Simulation summary

PBE0-D3(BJ)//ωB97X-D3(BJ) run on gas-phase dissociative electron attachment e⁻ + BMe2(NC4H8) → BMe(NC4H8)⁻ + CH3, ligand: pyrrolidino (remark: not checked against measurements) finished: 0 K thermochemical threshold energy = 4.51 eV